DFT results

According to rev-vdW-DF2//r²SCAN+rVV10, the reaction O-H* + Hf(OtBu)4 → O-Hf(OtBu)3* + tBuOH (Hf(OtBu)4 = tetrakis(tert-butoxo)hafnium) at a full inhibitor layer of trimethoxy(propyl)silane (bound by Si(nPr)(OMe)3 + H* → SiC5H13O2* + CH4O; 2.5 per nm²), less one molecule per cell, on amorphous HfO<sub>2</sub> surface bearing 6.7 OH groups per nm² (surface cell area 1.19 nm²) (remark: not checked against measurements; from a constrained structure, not a true saddle; one patch of a glass that a learned potential made; the top may be a constrained point on the way into the layer) has a saddle-point energy relative to the isolated reactants of 0.27 eV and a transition-state destabilization by the inhibitor (positive if raised), inhibited minus uninhibited surface at their respective best sites of 1.78 eV.
At the r²SCAN level, P substituting for Si at the (211) twin boundary in C11b MoSi2 (substituting for Si 2.5 Å from the boundary plane, one solute atom per 0.85 nm²) (remark: not checked against measurements) shows a solute segregation energy, referenced to a substitutional site in bulk MoSi<sub>2</sub> (negative values favour segregation) of -0.08 eV.
At the scalar-relativistic ωB97M-V level, an isolated pair of neutral Cl and V atoms (lowest electronic state found, relative to the separate atoms) (remark: not checked against measurements) shows an interatomic potential energy U(r) at r = 0.2 Å of 7568.7 eV, an interatomic potential energy U(r) at r = 0.25 Å of 4854.5 eV, an interatomic potential energy U(r) at r = 0.3 Å of 3194.2 eV, an interatomic potential energy U(r) at r = 0.35 Å of 2177.9 eV, an interatomic potential energy U(r) at r = 0.4 Å of 1542.2 eV and an interatomic potential energy U(r) at r = 0.45 Å of 1119.0 eV.
At the CCSD(T)//ωB97X-D3(BJ) level, the gas-phase dissociative electron attachment e⁻ + AsH → As + H⁻ (remark: not checked against measurements) shows an E<sub>th</sub> (thermochemical, 0 K) of 1.96 eV.
According to r²SCAN, an O atom (bonded to 4 In; 3.13 Å from the defect) at interstitial H (charge +1; as a hydroxyl; nearest metals In at 2.5 Å, In at 2.5 Å, In at 2.7 Å, In at 2.8 Å and In at 2.9 Å) in In<sub>2</sub>O<sub>3</sub> (amorphous) (remark: not checked against measurements; a learned potential made the glass; without the cell's charged background, about 0.2 eV higher per unit of positive charge; with the core hole its sign may differ) has an initial-state O 1s core-level shift (CLS) from the mean O binding energy in the defect-free film of 0.09 eV and a change in the atom's initial-state O 1s binding energy on introducing the defect of 0.09 eV.
At the ωB97X-D3(BJ) level, the gas-phase reaction MoH2Cp2 + Si(OH)2(OSiH3)2 → MoH(OSi(OH)(OSiH3)2)Cp2 + H2 (second reactant: a molecular model of a geminal silanol; surface modeled: silica) shows an entropy of the singlet transition state relative to the separated reactants at 298 K and 1 bar of -196.6 J/(mol K) and a ZPVE term in the enthalpy barrier for the singlet channel with respect to infinitely separated reactants of -5.9 kJ mol⁻¹.
According to r²SCAN, the hcp Ru(0001) / about 7 Å of melt-quenched TiO / hcp Ru(0001) junction (mean of 3 small samples, listed from the bottom up, close-packed rows parallel) (remark: this method missed its lab check; a learned potential made the glass) has a W<sub>sep</sub> (rigid) at the weakest rigid cut of 3.29 J/m^2 and a relaxed work of separation at the weakest unrelaxed cut of 1.78 J/m^2.
At the r²SCAN+rVV10 level, a bilayer of WSSe (Se-W-S from the bottom) on WSSe (S-W-Se from the bottom) midway between AbA BcB and AbA CaC stacking (sites lettered from the bottom, anions in capitals, doped by two symmetric gates, carriers at 300 K, atoms held fixed) (remark: not checked against measurements) shows an electronic free-energy difference ΔF from the AbA BcB configuration at 3×10¹³ electrons/cm² of 12.45 meV per unit cell.